Relaxed structures from a DFT study of interstitial O near the interface of Al2O3 on Al0.25Ga0.75N(0001)

They can include metastable forms and reference structures, such as a clean host or a free molecule. Learned potentials proposed many of the starting structures, and made any amorphous part.

A periodic cell (Al71Ga56H4N75O80, charge -1, net moment 1 μB), relaxed in HSE06:
286
Lattice="11.4785 0 0 -0.4415 11.47 0 -0.3357 -0.4538 23.5157" pbc="T T T"
N 3.484 0.889 0.008
N 5.572 3.182 0.037
N 0.791 10.095 0.049
N 8.722 2.399 0.145
N 2.519 4 0.111
N 10.947 4.797 0.102
N 7.842 5.497 0.058
N 0.352 1.684 0.192
N 4.708 6.294 0.178
N 6.918 8.595 0.175
N 3.941 9.335 0.237
N 6.531 0.166 0.307
N 1.73 7.083 0.267
N 10.041 7.844 0.308
N 9.111 10.923 0.314
Al 5.168 1.46 0.717
Ga 2.176 2.183 0.718
Ga 10.475 3.009 0.742
Ga 7.347 3.721 0.675
Ga 4.311 4.471 0.749
Ga 2.556 10.626 0.742
Ga 1.216 5.256 0.798
Ga 9.571 6.002 0.797
Ga 6.532 6.761 0.762
Al 3.483 7.573 0.826
Ga 0.353 8.355 0.842
Al 5.66 9.836 0.846
Ga 10.952 11.342 0.8
Al 8.281 0.719 0.87
Ga 8.668 9.092 0.88
N 8.243 0.68 2.747
N 5.167 1.393 2.659
N 2.148 2.171 2.688
N 10.518 2.969 2.695
N 7.401 3.726 2.669
N 4.309 4.494 2.707
N 6.52 6.789 2.714
N 3.395 7.554 2.711
N 5.657 9.885 2.73
N 2.543 10.667 2.697
N 10.95 11.371 2.741
N 1.238 5.301 2.75
N 9.613 6.013 2.752
N 0.394 8.307 2.783
N 8.731 9.087 2.793
Al 6.501 0.179 3.318
Al 3.432 0.926 3.317
Ga 8.737 2.477 3.338
Ga 5.638 3.203 3.292
Ga 2.549 3.974 3.342
Ga 7.833 5.501 3.347
Ga 4.75 6.283 3.344
Ga 3.855 9.361 3.319
Ga 0.366 1.697 3.354
Ga 10.95 4.746 3.376
Al 1.683 7.043 3.369
Ga 10.072 7.804 3.377
Ga 6.96 8.566 3.373
Ga 0.81 10.115 3.398
Ga 9.167 10.883 3.378
N 6.524 0.169 5.216
N 3.392 0.887 5.222
N 5.654 3.229 5.239
N 0.321 1.717 5.31
N 8.794 2.476 5.293
N 2.552 3.968 5.293
N 10.936 4.702 5.333
N 7.821 5.537 5.299
N 4.799 6.314 5.299
N 1.67 7.03 5.266
N 10.046 7.833 5.325
N 7.01 8.538 5.31
N 3.823 9.377 5.257
N 0.835 10.125 5.343
N 9.185 10.829 5.327
Ga 5.158 1.447 5.828
Ga 5.628 9.818 5.832
Ga 8.305 0.678 5.883
Al 10.515 2.954 5.945
Ga 7.42 3.727 5.908
Ga 4.329 4.504 5.892
Ga 9.613 6.021 5.92
Al 6.539 6.797 5.902
Ga 3.433 7.583 5.92
Ga 0.358 8.324 5.941
Al 8.741 9.077 5.922
Al 2.565 10.629 5.934
Ga -0.08 -0.086 5.969
Ga 2.109 2.182 5.961
Ga 1.234 5.249 5.951
N 5.149 1.474 7.744
N 5.587 9.792 7.738
N 8.297 0.699 7.846
N 4.289 4.486 7.831
N 6.549 6.796 7.787
N 8.76 9.095 7.817
N 2.599 10.609 7.839
N -0.049 -0.055 7.924
N 2.086 2.212 7.937
N 10.516 2.899 7.852
N 7.452 3.691 7.857
N 1.27 5.221 7.921
N 9.634 6.009 7.858
N 3.443 7.622 7.864
N 0.362 8.318 7.886
Ga 6.48 0.147 8.205
Ga 5.642 3.205 8.438
Ga 4.766 6.297 8.413
Ga 6.961 8.617 8.437
Al 8.761 2.438 8.455
Al 2.591 3.962 8.488
Ga 10.927 4.716 8.506
Ga 7.852 5.516 8.462
Ga 1.698 7.054 8.516
Ga 10.069 7.795 8.505
Al 3.89 9.377 8.521
Ga 0.837 10.099 8.547
Ga 9.194 10.882 8.506
Ga 3.46 0.913 8.569
Al 0.354 1.685 8.553
O 5.869 -0.07 9.884
N 8.818 2.49 10.325
N 4.781 6.256 10.323
N 5.637 3.197 10.379
N 2.673 3.982 10.398
N 7.819 5.536 10.408
N 6.93 8.727 10.374
N 3.833 9.35 10.42
N 9.23 10.875 10.445
N 0.328 1.688 10.501
N 10.905 4.712 10.473
N 1.69 7.026 10.479
N 10.066 7.765 10.453
N 0.863 10.051 10.511
N 3.404 0.897 10.551
Ga 7.428 3.702 10.895
Ga 1.261 5.209 10.903
Ga 6.498 6.877 10.948
Al 10.496 2.951 11.046
Al 4.427 4.529 10.974
Ga 3.501 7.554 11.033
Ga 8.736 9.107 10.991
Ga 2.12 2.23 11.091
Ga 0.349 8.262 11.14
Al 5.627 10.02 11.058
Al 2.575 10.587 11.144
Ga -0.045 -0.177 11.186
Ga 5.241 1.429 11.162
Ga 9.546 6.01 11.166
Ga 8.525 0.771 11.284
N 6.761 0.341 11.801
H 9.448 1.06 12.537
O 7.405 3.333 12.739
O 4.841 4.745 12.711
O 1.212 5.066 12.746
O 6.577 7.25 12.732
O 5.207 9.627 12.74
O 3.782 7.236 12.837
O 9.031 8.949 12.822
O 4.66 2.132 12.948
O 10.461 3.13 12.867
O 1.846 2.502 12.998
O 9.015 6.112 13.004
O -0.235 10.716 12.988
O 2.593 10.793 12.969
O 0.222 7.911 13.061
Al 5.761 3.406 13.542
Al 8.119 7.624 13.549
Al 8.845 2.825 13.698
Al 0.53 3.65 13.681
Al 5.213 8.082 13.699
Al 0.844 6.429 13.811
Al 4.186 10.574 13.818
Al 3.926 5.776 13.929
Al 10.545 9.21 13.921
Al 3.266 2.312 14.041
Al 1.567 -0.263 14.201
O 8.603 1.289 14.624
O -0.361 5.388 14.623
O 5.46 0.317 14.799
O 3.951 3.861 14.84
Al 9.316 5.694 14.789
O 2.335 6.191 14.769
O 6.928 8.494 14.757
O 4.18 9.187 14.9
O 0.356 0.83 15.02
O 8.988 3.929 15.031
O 5.075 6.653 14.954
O 9.576 7.599 14.997
O 2.992 0.86 15.067
O 6.535 2.937 15.099
O 9.438 10.187 15.097
Al 10.095 0.442 15.247
O 0.758 9.718 15.163
Al 6.953 1.069 15.383
O 0.832 3.374 15.415
O 7.518 5.835 15.52
Al 7.967 9.502 15.813
Al 6.476 7.194 16.011
Al 7.464 4.128 16.16
Al 4.436 0.76 16.32
Al -0.146 4.737 16.346
O 7.229 10.98 16.366
Al 0.515 1.923 16.523
Al 2.275 6.359 16.517
Al 4.327 3.957 16.588
Al 3.982 9.002 16.591
O 10.271 1.264 16.773
O 9.713 5.679 16.813
O 2.445 8.104 16.82
Al 0.963 9.17 16.799
Al 9.622 7.468 16.903
O 6.102 1.303 16.996
O 0.684 6.09 17.024
O 7.962 8.162 16.989
O 3.826 2.338 17.106
O 5.913 4.469 17.248
O 5.275 7.919 17.234
O 10.786 8.781 17.303
O 3.897 10.661 17.284
O 3.251 5.165 17.373
O -0.256 3.389 17.545
O 8.451 3.692 17.655
Al 7.133 0.265 17.88
Al 9.573 2.374 17.935
O 1.484 1.338 17.973
O 1.546 9.843 18.39
Al 9.061 5.234 18.545
O 8.446 1.086 18.624
Al 3.264 2.263 18.782
O 9.711 7.105 18.855
Al 5.048 7.585 18.959
Al 10.259 9.21 18.975
Al 1.492 -0.051 19.105
Al 5.878 4.557 19.066
O 5.871 10.701 19.059
O 2.084 3.587 19.223
O 8.662 10.018 19.217
Al 4.048 10.586 19.19
O -0.658 10.93 19.188
Al 0.249 3.345 19.32
Al 2.91 5.224 19.27
O 3.725 8.743 19.26
O 4.642 5.929 19.368
O 1.687 6.573 19.402
Al 9.806 0.386 19.547
O 3.378 0.558 19.453
O 10.51 2.057 19.473
O 4.773 3.204 19.534
O 10.623 4.828 19.494
Al 1.926 8.379 19.518
O 7.521 5.117 19.58
Al -0.189 6.563 19.656
Al 7.08 9.616 19.715
O 6.479 8.021 19.808
O 0.101 8.428 19.942
O 1.562 -0.319 21.017
O 6.698 2.002 21.222
O 0.525 3.505 21.21
O 3.026 5.03 21.183
O 3.96 10.547 21.171
O 9.262 0.525 21.278
O 2.03 8.615 21.336
O 3.399 2.206 21.437
Al 5.211 2.856 21.419
O 5.786 4.675 21.423
O 10.805 6.283 21.435
Al 3.167 0.388 21.542
O 8.92 3.764 21.473
Al 7.582 5.045 21.512
O 7.209 9.685 21.488
O 8.005 6.846 21.599
O 4.807 7.573 21.593
O 10.005 9.198 21.609
Al 0.457 9.532 21.615
Al 2.219 3.546 21.742
Al 10.579 4.463 21.692
Al 6.612 7.997 21.747
Al 8.316 2.038 21.765
Al 4.46 5.818 21.819
Al 3.655 8.937 21.886
Al 9.623 7.455 21.995
Al 8.728 10.394 22.01
H 0.013 1.207 22.688
H 6.227 -0.305 22.8
H 1.356 6.647 22.764

A periodic cell (Al71Ga56H4N75O80, charge -1, net moment 1 μB), relaxed in HSE06:
286
Lattice="11.4785 0 0 -0.4415 11.47 0 -0.3357 -0.4538 23.5157" pbc="T T T"
N 3.483 0.885 0.017
N 5.571 3.176 0.045
N 2.519 3.994 0.117
N 10.945 4.792 0.11
N 7.84 5.493 0.067
N 0.79 10.092 0.06
N 0.35 1.678 0.202
N 8.719 2.395 0.153
N 4.706 6.29 0.189
N 6.916 8.593 0.183
N 3.939 9.332 0.248
N 6.528 0.161 0.318
N 1.728 7.078 0.276
N 10.038 7.841 0.319
N 9.107 10.921 0.32
Al 5.166 1.455 0.728
Ga 2.175 2.176 0.727
Ga 7.343 3.715 0.685
Ga 10.472 3.003 0.75
Ga 4.311 4.464 0.757
Ga 1.215 5.25 0.804
Ga 9.569 5.997 0.804
Ga 6.531 6.76 0.77
Al 3.482 7.57 0.835
Ga 0.35 8.351 0.849
Ga 2.556 10.622 0.755
Ga 10.947 11.337 0.809
Al 8.276 0.715 0.88
Ga 8.664 9.09 0.891
Al 5.657 9.831 0.859
N 5.164 1.379 2.67
N 2.147 2.157 2.7
N 10.513 2.956 2.704
N 7.395 3.712 2.681
N 4.308 4.477 2.717
N 6.517 6.78 2.724
N 3.391 7.544 2.722
N 5.653 9.874 2.743
N 2.54 10.657 2.713
N 8.236 0.668 2.757
N 1.235 5.288 2.756
N 9.61 6.001 2.759
N 0.389 8.297 2.791
N 8.724 9.077 2.806
N 10.943 11.359 2.751
Al 6.497 0.166 3.334
Al 3.434 0.916 3.334
Ga 5.634 3.183 3.311
Ga 2.546 3.96 3.349
Ga 4.746 6.267 3.345
Ga 3.853 9.35 3.334
Ga 0.362 1.684 3.363
Ga 8.733 2.462 3.351
Ga 10.946 4.732 3.383
Ga 7.83 5.486 3.352
Al 1.676 7.03 3.372
Ga 10.066 7.792 3.383
Ga 6.953 8.557 3.389
Ga 0.803 10.104 3.405
Ga 9.16 10.874 3.392
N 6.519 0.147 5.233
N 3.399 0.872 5.246
N 0.318 1.698 5.32
N 8.789 2.452 5.306
N 5.649 3.193 5.264
N 2.546 3.948 5.3
N 10.93 4.682 5.339
N 7.817 5.514 5.303
N 4.793 6.287 5.3
N 1.659 7.01 5.269
N 10.038 7.816 5.332
N 6.998 8.523 5.331
N 3.82 9.358 5.277
N 9.175 10.814 5.341
N 0.824 10.109 5.351
Ga 8.292 0.657 5.911
Ga 5.167 1.411 5.879
Ga 7.418 3.704 5.92
Ga 4.324 4.476 5.897
Ga 9.608 6.002 5.924
Al 6.533 6.77 5.899
Ga 3.425 7.552 5.91
Ga 0.35 8.307 5.945
Al 8.735 9.061 5.93
Ga 5.622 9.81 5.866
Al 2.553 10.612 5.939
Ga 11.387 -0.103 5.982
Ga 2.104 2.163 5.97
Al 10.51 2.933 5.954
Ga 1.227 5.227 5.956
N 5.168 1.416 7.815
N 4.285 4.45 7.834
N 6.54 6.755 7.781
N 8.753 9.073 7.824
N 5.571 9.775 7.788
N 2.58 10.588 7.843
N -0.066 -0.075 7.939
N 8.281 0.675 7.869
N 2.084 2.187 7.947
N 10.513 2.874 7.858
N 7.45 3.663 7.866
N 1.263 5.193 7.925
N 9.63 5.985 7.863
N 3.428 7.576 7.853
N 0.354 8.297 7.892
Ga 6.486 0.103 8.336
Ga 4.761 6.26 8.411
Ga 6.961 8.563 8.418
Al 8.761 2.413 8.473
Ga 5.643 3.181 8.459
Al 2.586 3.937 8.497
Ga 10.921 4.69 8.515
Ga 7.852 5.484 8.467
Ga 1.681 7.024 8.515
Ga 10.062 7.771 8.511
Al 3.846 9.324 8.477
Ga 9.175 10.865 8.527
Ga 3.448 0.893 8.583
Al 0.349 1.665 8.566
Ga 0.818 10.081 8.559
O 6.16 -0.134 10.119
N 8.832 2.482 10.336
N 4.773 6.23 10.321
N 6.938 8.621 10.35
N 5.64 3.204 10.387
N 2.672 3.962 10.406
N 7.834 5.503 10.41
N 3.795 9.304 10.374
N 0.344 1.671 10.511
N 10.908 4.691 10.479
N 1.676 7.004 10.478
N 10.064 7.746 10.457
N 0.854 10.048 10.521
N 9.187 10.858 10.466
N 3.462 0.874 10.56
Ga 7.436 3.674 10.907
Ga 1.255 5.185 10.91
Al 5.553 9.78 10.928
Al 4.421 4.509 10.987
Ga 6.505 6.799 10.959
Ga 3.478 7.506 11.02
Ga 8.727 9.079 10.992
Ga 2.144 2.204 11.107
Al 10.501 2.927 11.068
Ga 0.344 8.255 11.144
Al 2.574 10.581 11.147
Ga -0.075 -0.177 11.208
Ga 5.299 1.447 11.231
Ga 9.553 5.988 11.175
Ga 8.523 0.784 11.358
N 6.825 0.746 12.174
H 9.648 1.045 12.479
O 4.845 4.785 12.715
O 6.599 7.258 12.727
O 5.283 9.682 12.661
O 7.415 3.426 12.766
O 1.216 5.079 12.754
O 3.809 7.282 12.826
O 9.049 8.954 12.82
O 10.452 3.168 12.882
O 4.602 2.208 12.96
O 1.825 2.512 13.001
O 9.031 6.117 13.015
O -0.203 10.718 12.995
O 2.634 10.802 12.963
O 0.231 7.922 13.065
Al 5.755 3.439 13.55
Al 8.143 7.631 13.55
Al 8.841 2.878 13.719
Al 0.523 3.669 13.69
Al 5.253 8.117 13.677
Al 0.847 6.442 13.816
Al 4.26 10.627 13.758
Al 3.94 5.818 13.93
Al 10.566 9.232 13.922
Al 3.235 2.365 14.07
Al 1.59 -0.239 14.212
O 8.622 1.325 14.607
O -0.353 5.398 14.632
O 6.949 8.513 14.741
O 5.438 0.359 14.805
Al 9.326 5.712 14.808
O 2.348 6.226 14.759
O 4.248 9.235 14.848
O 3.947 3.91 14.857
O 5.088 6.696 14.948
O 0.363 0.852 15.014
O 9.588 7.612 15.004
O 2.971 0.9 15.078
O 6.54 2.964 15.098
O 9 3.953 15.066
O 9.454 10.211 15.088
Al 10.103 0.471 15.229
O 0.774 9.739 15.17
Al 6.956 1.089 15.343
O 0.854 3.393 15.421
O 7.524 5.856 15.537
Al 7.984 9.527 15.798
Al 6.489 7.224 16.008
Al 7.464 4.146 16.174
Al 4.435 0.784 16.315
O 7.23 11 16.337
Al -0.13 4.757 16.357
Al 0.525 1.936 16.522
Al 2.292 6.387 16.509
Al 4.006 9.032 16.538
Al 4.329 3.982 16.6
O 10.278 1.285 16.764
O 9.725 5.702 16.828
O 2.474 8.136 16.787
Al 0.978 9.184 16.802
Al 9.631 7.49 16.909
O 6.11 1.323 16.979
O 0.699 6.125 17.011
O 7.972 8.192 16.983
O 3.829 2.36 17.11
O 5.283 7.95 17.225
O 5.916 4.486 17.26
O 10.799 8.797 17.31
O 3.897 10.674 17.267
O 3.253 5.192 17.38
O -0.246 3.406 17.548
O 8.455 3.709 17.667
Al 7.135 0.279 17.857
Al 9.576 2.385 17.932
O 1.489 1.348 17.979
O 1.554 9.847 18.399
O 8.451 1.088 18.613
Al 9.064 5.247 18.553
Al 3.263 2.272 18.784
O 9.715 7.129 18.867
Al 5.047 7.601 18.948
Al 10.262 9.219 18.982
O 5.873 10.712 19.043
Al 1.496 -0.044 19.11
Al 5.878 4.571 19.079
O 2.086 3.601 19.225
O 8.665 10.026 19.229
Al 4.048 10.591 19.178
O -0.655 10.941 19.19
Al 0.25 3.357 19.323
Al 2.91 5.239 19.275
O 3.726 8.751 19.273
O 4.643 5.945 19.372
O 1.685 6.587 19.407
Al 9.806 0.395 19.548
O 3.382 0.563 19.452
O 10.508 2.069 19.471
O 4.773 3.213 19.541
O 10.627 4.844 19.499
Al 1.93 8.391 19.535
O 7.524 5.13 19.59
Al -0.189 6.579 19.672
Al 7.077 9.63 19.716
O 6.475 8.034 19.808
O 0.104 8.443 19.958
O 1.565 -0.316 21.024
O 6.7 2.009 21.227
O 0.526 3.513 21.214
O 3.025 5.037 21.19
O 3.965 10.553 21.177
O 9.263 0.532 21.282
O 3.398 2.208 21.442
Al 5.211 2.859 21.422
O 5.785 4.68 21.428
O 10.803 6.289 21.448
O 2.033 8.62 21.351
Al 3.17 0.389 21.549
O 8.921 3.768 21.481
Al 7.581 5.049 21.52
O 7.203 9.694 21.492
O 8.002 6.852 21.608
O 4.808 7.576 21.606
O 10.002 9.202 21.621
Al 0.457 9.536 21.625
Al 2.22 3.549 21.747
Al 10.58 4.467 21.701
Al 6.61 8.004 21.749
Al 8.317 2.042 21.773
Al 4.459 5.823 21.829
Al 3.659 8.944 21.894
Al 9.618 7.46 22.006
Al 8.725 10.399 22.015
H 0.012 1.202 22.698
H 6.223 -0.313 22.81
H 1.355 6.644 22.773

A periodic cell (Al71Ga56H4N75O80, charge -2), relaxed in HSE06:
286
Lattice="11.4785 0 0 -0.4415 11.47 0 -0.3357 -0.4538 23.5157" pbc="T T T"
N 3.483 0.886 0.016
N 8.717 2.397 0.149
N 5.57 3.176 0.052
N 2.517 3.995 0.11
N 10.942 4.794 0.103
N 7.839 5.497 0.07
N 0.788 10.092 0.059
N 0.349 1.679 0.199
N 4.703 6.293 0.194
N 6.916 8.598 0.177
N 3.939 9.334 0.247
N 6.526 0.162 0.319
N 1.725 7.08 0.275
N 10.034 7.843 0.314
N 9.103 10.923 0.313
Al 5.164 1.456 0.729
Ga 2.176 2.177 0.723
Ga 10.47 3.005 0.745
Ga 7.34 3.718 0.683
Ga 4.309 4.464 0.755
Ga 1.212 5.249 0.797
Ga 9.567 5.998 0.801
Ga 6.53 6.764 0.768
Al 3.479 7.573 0.835
Ga 0.346 8.351 0.847
Ga 2.554 10.623 0.753
Ga 10.944 11.337 0.804
Al 8.275 0.717 0.877
Ga 8.661 9.093 0.887
Al 5.656 9.832 0.858
N 5.161 1.377 2.672
N 2.145 2.155 2.698
N 10.512 2.956 2.7
N 7.393 3.711 2.681
N 4.305 4.476 2.716
N 6.515 6.783 2.724
N 3.387 7.545 2.723
N 5.65 9.874 2.743
N 2.537 10.656 2.715
N 10.939 11.358 2.747
N 8.233 0.668 2.755
N 1.233 5.288 2.751
N 9.609 6.002 2.757
N 0.386 8.297 2.789
N 8.72 9.078 2.803
Al 6.494 0.166 3.337
Al 3.432 0.915 3.339
Ga 5.631 3.18 3.313
Ga 2.543 3.959 3.349
Ga 4.743 6.266 3.345
Ga 3.851 9.35 3.341
Ga 0.36 1.682 3.364
Ga 8.731 2.462 3.351
Ga 10.945 4.732 3.381
Ga 7.827 5.487 3.351
Al 1.672 7.029 3.373
Ga 10.062 7.794 3.384
Ga 6.95 8.56 3.394
Ga 0.799 10.105 3.408
Ga 9.157 10.874 3.394
N 6.516 0.144 5.235
N 3.398 0.869 5.251
N 0.314 1.693 5.32
N 8.787 2.449 5.303
N 5.645 3.186 5.265
N 2.543 3.944 5.297
N 10.929 4.68 5.335
N 7.815 5.514 5.299
N 4.789 6.282 5.296
N 1.655 7.008 5.269
N 10.033 7.819 5.331
N 6.992 8.527 5.337
N 3.819 9.356 5.285
N 9.17 10.813 5.339
N 0.817 10.109 5.352
Ga 8.286 0.654 5.92
Ga 5.168 1.404 5.896
Ga 7.415 3.702 5.921
Ga 4.321 4.47 5.902
Ga 9.609 6.002 5.923
Al 6.527 6.77 5.898
Ga 3.422 7.547 5.917
Al 8.732 9.064 5.941
Ga 5.618 9.816 5.887
Al 2.546 10.609 5.946
Ga 11.377 -0.105 5.996
Ga 2.1 2.161 5.975
Al 10.507 2.932 5.957
Ga 1.226 5.223 5.963
Ga 0.346 8.306 5.952
N 5.168 1.402 7.834
N 4.283 4.437 7.832
N 6.531 6.754 7.771
N 8.747 9.078 7.831
N 5.563 9.784 7.814
N 2.567 10.578 7.845
N 8.271 0.674 7.867
N 2.08 2.182 7.946
N 10.513 2.872 7.856
N 7.451 3.662 7.859
N 1.266 5.187 7.928
N 9.637 5.988 7.854
N 3.428 7.565 7.857
N 0.352 8.294 7.894
N -0.083 -0.077 7.95
Ga 6.491 0.104 8.387
Ga 4.761 6.242 8.423
Ga 6.958 8.555 8.426
Al 8.76 2.408 8.479
Ga 5.648 3.176 8.479
Al 2.59 3.929 8.514
Ga 10.919 4.686 8.524
Ga 7.855 5.49 8.452
Ga 1.677 7.019 8.524
Ga 10.057 7.773 8.519
Al 3.834 9.314 8.483
Ga 3.436 0.885 8.586
Al 0.345 1.662 8.582
Ga 0.801 10.08 8.574
Ga 9.152 10.876 8.572
O 6.297 -0.105 10.212
N 8.832 2.468 10.328
N 4.777 6.201 10.326
N 6.933 8.603 10.349
N 5.664 3.186 10.392
N 2.681 3.948 10.418
N 7.85 5.526 10.374
N 3.797 9.302 10.379
N 3.456 0.846 10.547
N 0.349 1.666 10.513
N 10.909 4.685 10.481
N 1.678 7.002 10.482
N 10.061 7.754 10.46
N 0.824 10.053 10.53
N 9.117 10.889 10.509
Ga 7.476 3.698 10.889
Ga 1.262 5.173 10.92
Al 5.56 9.762 10.926
Al 4.447 4.471 11.036
Ga 6.508 6.776 10.965
Ga 3.489 7.479 11.03
Ga 8.718 9.091 11.001
Ga 2.155 2.194 11.141
Al 10.497 2.908 11.077
Ga -0.131 -0.159 11.235
Ga 9.556 5.989 11.176
Ga 0.338 8.256 11.152
Al 2.549 10.57 11.15
Ga 5.292 1.381 11.26
Ga 8.364 0.865 11.488
H 9.659 1.047 12.459
N 6.766 1.254 12.473
O 7.653 3.727 12.737
O 4.943 4.659 12.732
O 6.617 7.26 12.72
O 5.312 9.689 12.66
O 1.23 5.089 12.76
O 3.852 7.197 12.816
O 9.051 8.974 12.83
O 4.442 2.199 12.914
O 10.489 3.174 12.88
O 1.773 2.503 13.014
O 9.084 6.168 13.011
O -0.205 10.731 13.012
O 2.616 10.77 12.962
O 0.245 7.935 13.069
Al 6.036 3.023 13.236
Al 8.153 7.638 13.547
Al 8.893 2.898 13.717
Al 0.526 3.686 13.697
Al 5.249 8.07 13.674
Al 4.238 10.594 13.741
Al 0.883 6.458 13.821
Al 4.014 5.68 13.945
Al 10.575 9.238 13.929
Al 3.194 2.421 14.091
Al 1.597 -0.221 14.225
O 8.698 1.342 14.628
O -0.332 5.426 14.641
O 6.957 8.496 14.741
O 5.393 0.305 14.799
Al 9.34 5.717 14.796
O 2.375 6.263 14.755
O 4.23 9.189 14.821
O 3.761 3.968 14.902
O 0.371 0.846 15.047
O 6.58 2.924 14.968
O 5.109 6.662 14.95
O 9.597 7.621 15.017
O 2.95 0.926 15.087
O 9.056 3.955 15.089
O 9.474 10.201 15.108
Al 6.952 1.073 15.175
O 0.794 9.748 15.181
Al 10.121 0.461 15.261
O 0.826 3.393 15.433
O 7.554 5.848 15.537
Al 7.994 9.51 15.791
Al 6.498 7.202 15.998
Al 7.45 4.113 16.099
Al 4.438 0.79 16.286
O 7.222 10.982 16.282
Al -0.138 4.758 16.358
Al 0.524 1.938 16.536
Al 2.295 6.385 16.497
Al 4.007 9.022 16.517
Al 4.282 3.986 16.58
O 10.303 1.25 16.814
O 2.475 8.134 16.812
Al 0.988 9.19 16.81
O 6.118 1.34 16.887
O 9.739 5.712 16.854
Al 9.637 7.495 16.911
O 0.713 6.105 17.033
O 7.977 8.189 16.992
O 3.825 2.357 17.114
O 5.899 4.457 17.204
O 5.287 7.946 17.214
O 3.891 10.669 17.249
O 10.813 8.795 17.322
O 3.251 5.205 17.406
O -0.261 3.407 17.557
O 8.432 3.704 17.644
Al 7.123 0.291 17.776
Al 9.554 2.382 17.92
O 1.487 1.372 18.019
O 1.561 9.858 18.411
Al 9.053 5.232 18.535
O 8.428 1.077 18.588
Al 3.242 2.267 18.775
O 9.719 7.152 18.888
Al 5.05 7.601 18.935
Al 5.876 4.558 19.017
Al 10.256 9.208 18.991
O 5.869 10.731 19
Al 1.489 -0.043 19.125
Al 4.048 10.593 19.149
O 2.081 3.607 19.245
O 8.664 10.028 19.234
O -0.659 10.939 19.204
Al 0.237 3.348 19.322
Al 2.91 5.246 19.273
O 3.733 8.752 19.278
O 4.66 5.942 19.369
O 1.684 6.591 19.426
Al 9.789 0.392 19.527
O 3.388 0.562 19.458
O 10.474 2.076 19.477
O 4.776 3.218 19.535
O 10.612 4.844 19.513
Al 1.935 8.394 19.535
O 7.508 5.124 19.574
Al -0.189 6.58 19.671
Al 7.063 9.656 19.699
O 6.469 8.053 19.803
O 0.112 8.453 19.971
O 1.569 -0.311 21.032
O 6.695 2.009 21.23
O 0.517 3.505 21.216
O 3.027 5.042 21.192
O 3.977 10.556 21.179
O 9.252 0.534 21.272
O 3.403 2.211 21.441
Al 5.209 2.868 21.403
O 2.039 8.626 21.354
Al 3.182 0.389 21.539
O 8.909 3.773 21.479
O 5.782 4.678 21.454
Al 7.569 5.05 21.508
O 10.806 6.293 21.452
O 7.19 9.707 21.483
O 7.995 6.852 21.6
O 4.811 7.576 21.608
O 9.994 9.201 21.621
Al 0.458 9.535 21.618
Al 2.217 3.55 21.732
Al 10.572 4.47 21.685
Al 6.608 8.012 21.734
Al 8.313 2.043 21.766
Al 4.461 5.824 21.831
Al 3.665 8.948 21.889
Al 9.613 7.46 21.999
Al 8.717 10.402 22.003
H 0.012 1.203 22.695
H 6.218 -0.312 22.81
H 1.355 6.648 22.772
